Computed values

formula; space group; case; method; remark; result
activated complex for nitrogen diffusion into the silicon-terminated (011) face of PtSi; -; b < a < c, 1.3×10¹⁴ N atoms/cm², connecting the best site in the top 2.37 Å with the best site 2.37 to 4.73 Å down; rev-vdW-DF2; -; "largest displacement of a host atom 0.38 Å; strain energy of the host lattice 1.29 eV"
monoclinic (P21/c) ZrO2 with Nd on 6.25% of the cation sites and compensating vacancies on 1.56% of the O sites; -; clamped to the polar phase's (111) plane at +2% biaxial strain, in its own lowest orientation, one quasi-random Zr30Nd2O63 cell; DFT (LDA); "not checked against measurements; 4f levels left out"; calculated band gap (counting any defect levels) 3.44 eV
CH3-terminated Si(111) (one CH3 per top-layer Si); -; etch step (*Si)3Si(CH3) + HBr(g) → (*Si)2SiBr(CH3) + *SiH (HBr breaking the Si-Si back bond), lateral cell size: 1.15 nm²; rev-vdW-DF2//r²SCAN+rVV10; not checked against measurements; "adsorption energy before reaction (negative if bound) -0.14 eV; reaction energy (from the separated reactants to the product) 1.11 eV"
SiO2 on InGaZnO4 (both amorphous, model 2); -; "In atom (bonded to 1 H at 1.91 Å and 5 O at 2.08 to 2.37 Å; bonded to the added H; 2.6 Å into the amorphous InGaZnO4 from the interface) at an O vacancy with added H (charge +1; 1.0 Å into the amorphous InGaZnO4 from the interface) in a stack"; r²SCAN ΔSCF on HSE06 geometries; "atoms' shifts narrowly missed their lab check; one small model of the interface; includes a wider rearrangement of the stack"; core-level In 3d binding-energy shift (relative to the same atom without the defect) 0.42 eV
molecule of O2 occupying an interstice in an amorphous oxide of In and Zn in the atomic ratio 1:2; -; mean of void-adjacent sites; DD-PBE0; "a learned potential made the glass; not checked against measurements, and a related check on crystals missed"; transition level below conduction band (0/-1) 1.20 eV
a 3-atom Bi cluster on bare rutile TiO2(110); -; unreacted with the surface; r²SCAN+rVV10; "this method missed its lab check; depends on the slab's thickness"; energy of the heaped or upright form less the flat-lying form 1.18 eV
cubic Y2O3; Ia-3; F on O's site next to a vacancy of Y, charge -1, spin 1/2, on the Y site with 6 O at a mean 2.28 Å, about C1 symmetry; DD-PBE0 on HSE06 geometries; this charge is never the stable one; "net spin on all the F atoms 0.00 electrons; net spin on all the O atoms 1.02 electrons; net spin on all the Y atoms -0.02 electrons"
amorphous multicomponent oxide with In, Ga and Zn cations in a mole ratio of 3:2:1; -; "O atom (bonded to 1 In and 2 Ga; 2.65 Å from the defect) at an O vacancy holding one H (charge -1; as H on metal; the missing O was bonded to 1 In and 2 Ga; nearest metals Ga at 1.8 Å, In at 2.4 Å, Ga at 2.8 Å, In at 3.4 Å and Ga at 3.5 Å)"; DFT (r2SCAN); "such values missed their lab check; a learned potential made the glass; it may ionize in a larger cell; metals trap two of the electrons, and in HSE06 such forms are almost never as stable as charge +1"; "quadrupole coupling C_Q of ¹⁷O 5.45 MHz; field-gradient asymmetry η 0.14"
amorphous In-Ga mixed oxide with a molar In-to-Ga ratio of 2:1; -; "O atom (bonded to 3 In and 1 Ga; 3.77 Å from the defect) at an O vacancy with one H 4.1 Å away (charge -1; as H on metal; the missing O was bonded to 1 In and 2 Ga; the metals nearest to the vacant site are In at 1.6 Å, In at 1.6 Å, In at 2.9 Å, In at 3.2 Å and Ga at 3.5 Å)"; LAK on r²SCAN geometries; "such values missed their lab check; a learned potential made the glass; metals trap two of the electrons, and in HSE06 such forms are almost never as stable as charge +1"; quadrupole coupling C_Q of ¹⁷O 3.47 MHz
Ga2O3; R-3c; corundum-type structure, in shear on (0001) along [1-100], other stresses relaxed; DFT (r2SCAN); not checked against measurements; engineering shear strain at the peak stress 21 %
bare HfO2(-111) in the monoclinic phase; -; reaction H2S → SH* + H* (dissociative adsorption), computational cell spanning 1.31 nm^2; r²SCAN+rVV10; this method missed its lab check on barriers; "activation barrier (from the adsorbed state) 0.01 eV; transition-state energy (relative to the separated reactants) -0.92 eV; reverse barrier 0.44 eV"
germanium-I; -; substitutional Hg dopant, at the measured lattice, charge -1, spin 1/2, about Cs symmetry, nucleus: Ge with 4 Ge at 2.44 to 2.46 Å, 6.23 Å from the atom with the most spin, mean of 2 alike; PBEsol on HSE06 geometries; "probably depends on the cell's size; sensitive to the k-mesh"; net spin on the atom (in its Voronoi cell) 0.026 electrons
cubic AlSc; Pm-3m; Au diffusion by exchange with a vacancy, Sc-site substitutional–vacancy pair, vacancy also on the Sc site; DFT (r2SCAN); not checked against measurements; solute-vacancy binding energy (positive if they attract) 0.16 eV
the gas-phase dissociation Pd(CO)3 → Pd(CO)2 + CO; -; -; CCSD(T)//ωB97X-D3(BJ); not checked against measurements; bond dissociation energy at 0 K 0.66 eV
amorphous multicomponent oxide with In, Ga and Zn cations in a mole ratio of 5:1:3; -; "O atom (bonded to 1 In and 2 Ga; 2.89 Å from the defect) at an O vacancy holding one H (charge -1; as H on metal; the missing O was bonded to 2 In, 1 Ga and 1 Zn; nearest metals Ga at 1.8 Å, In at 2.1 Å, In at 2.2 Å, Zn at 2.2 Å and In at 3.5 Å)"; DFT (r2SCAN); "such values missed their lab check; a learned potential made the glass; it may ionize in a larger cell; metals trap two of the electrons, and in HSE06 such forms are almost never as stable as charge +1"; "quadrupole coupling C_Q of ¹⁷O 5.60 MHz; field-gradient asymmetry η 0.60"
hydroxylated monoclinic ZrO2(001), with 7.5 bridging OH per nm²; -; reaction O-H* + TaCl5 → O-TaCl4* + HCl (first ligand exchange), computational cell spanning 1.07 nm^2; transition-state theory on HSE06-D3(BJ)//r²SCAN+rVV10; "r2SCAN+rVV10 missed its lab check on barriers; a higher saddle may lie on the way; a lower path may exist; the products lie above the transition state; the saddle may be that of another motion"; "log10 of the rate constant of crossing the barrier in s⁻¹ (from an intermediate, 100 °C) -6.1; log10 of the rate constant of crossing the barrier in s⁻¹ (from an intermediate, 200 °C) -1.8; log10 of the rate constant of crossing the barrier in s⁻¹ (from an intermediate, 300 °C) 0.9; log10 of the rate constant of crossing the barrier in s⁻¹ (from an intermediate, 400 °C) 2.9"
antipolar Pbca phase of Hf0.5Zr0.5O2 with 12.5% Ce substitution on the cation sublattice; -; polar-phase (001) in-plane lattice, ε_∥ = -2%, this phase in its lowest-energy epitaxial orientation, single quasirandom Hf14Zr14Ce4O64 supercell; r²SCAN+rVV10; not checked against measurements; energy relative to the polar Pca21 film -35.9 meV per formula unit
aqueous conversion of [Sb(C6H4O7)(H2O)2]⁻ (roughly square pyramidal, singlet, ligand bound by 1 alcohol O and 2 carboxyl O) to [Sb(C6H5O7)(OH)]⁻ (seesaw, singlet, ligand bound by 1 alcohol O and 2 carboxyl O, protonated at carboxyl O); -; "balanced by liquid water; ligand, in any protonation state: citrate"; r²SCAN-D4/SMD//B3LYP-D4 with no outer waters; not checked against measurements; standard Gibbs energy change at 25 °C -6.7 kJ/mol
4H-silicon carbide; P63mc; C vacancy defect paired with Si-site Sc, 4H polytype, charge -2, spin 1/2, on the hexagonal site of C and the quasi-cubic site of Si, about Cs symmetry, nucleus: Si with 3 C at 1.90 to 1.95 Å, 2.73 Å from the atom with the most spin, mean of 2 alike; hybrid DFT (HSE06); the isotropic part lacks core polarization; "isotropic ²⁹Si hyperfine coupling a -273 MHz; axial ²⁹Si hyperfine coupling b (A∥ = a + 2b) -25.9 MHz"
Ta-O bond breaking by HF(aq) in Ta2O5 modeled as a TaO(OH)2-OTaO(OH)2 cluster; -; microsolvated with 1 extra explicit H₂O, c(etchant) = 1 mol L⁻¹, new group adds to the metal first; LC-ωPBE-D3(BJ)/SMD//B3LYP-D4; "this method missed its lab check; includes the metal's uptake of water; the metal may hold too few waters; forms with a further bridge, which can be much lower, were left out"; "Gibbs energy of the reactant complex relative to the separated reactants (25 °C) -14.0 kJ/mol; Gibbs energy of the first transition state relative to the separated reactants (Ta-F forms and H transfer, 25 °C) 2.0 kJ/mol; Gibbs energy of the intermediate relative to the separated reactants (with the bond whole and a new group other than water on the metal, 25 °C) -73.1 kJ/mol; Gibbs energy of the second transition state relative to the separated reactants (Ta-O breaks, 25 °C) -14.6 kJ/mol; Gibbs energy of the product complex relative to the separated reactants (25 °C) -16.4 kJ/mol"
SiCl2F2(a) → SiCl2F(a) + F(a) on CoSi2(110)-Co/Si; -; -; harmonic transition-state theory on optB88-vdW//rev-vdW-DF2; "the same calculation in rev-vdW-DF2 missed its lab check on barriers; DFT didn't follow the whole path"; "log10 of the forward rate constant in s⁻¹ (200 °C) 2.3; log10 of the forward rate constant in s⁻¹ (300 °C) 4.0; log10 of the forward rate constant in s⁻¹ (400 °C) 5.1; log10 of the backward rate constant in s⁻¹ (300 °C, per site at unit coverages) -0.3; log10 of the reaction probability per collision from the gas (300 °C) -8.6"
single W adatom at a densely packed step edge of Ir(100); -; -; transition-state theory on r²SCAN+rVV10; "this method missed its lab check on barriers; the adatom is metastable, as it's lower once it enters or rearranges the surface"; "rate per path of descending the step by a hop (25 °C) 8.8e-24 s⁻¹; rate per path of descending the step by a hop (100 °C) 1.2e-16 s⁻¹; rate per path of descending the step by a hop (250 °C) 1.6e-08 s⁻¹; rate per path of descending the step by a hop (400 °C) 0.00051 s⁻¹"
amorphous multicomponent oxide with In, Ga and Zn cations in a mole ratio of 3:1:1; -; "O atom (bonded to 3 In and 1 Zn; 2.78 Å from the defect) at interstitial H (charge -1; as H on metal; nearest metals Zn at 1.9 Å, In at 1.9 Å, In at 2.1 Å, In at 3.1 Å and In at 3.2 Å)"; DFT (r2SCAN); "not checked against measurements; a learned potential made the glass; usually not the lowest form at this charge; includes a lasting rearrangement of the glass; without the cell's charged background, about 0.2 eV higher per unit of positive charge; with the core hole its sign may differ"; "initial-state O 1s binding-energy shift (relative to its element's mean in the defect-free film) 0.20 eV; initial-state O 1s binding-energy shift (relative to the same atom without the defect) 0.09 eV"
interstitial Ni in amorphous Si2N2O; -; total charge -1, E_F halfway between the band edges, sample mean over cells with the metal at each cell's lowest-energy site; HSE06 on r²SCAN geometries; "not checked against measurements; a learned potential made the glass; the guest binds to a flaw of the glass in some cells; this method may prefer other sites"; solution energy (against a free Ni atom) -1.59 eV